| Crystal | Space group | Case | Theory | Density of states N(E) averaged over approximately EF ± 0.4 eV [states/eV per atom] |
|---|---|---|---|---|
| Pb2Ge2SSe7 | Cm | on the lattice of Sn2Ge2SSe7 | vdW-DF-cx | 0.484 |